| formula | space group | case | theory | E_vac − E_CBM [eV] | measured |
|---|---|---|---|---|---|
| CsCl-type cesium auride (110) surface | - | 15.5 Å film | DFT (PBEsol) | 2.61 | CsAu (Pm-3m): electron affinity = 1.4 eV |
| molybdenum sulfide selenide | Pm, #6 | 2D form, 1 layer | LDA+SOC | 4.27 | - |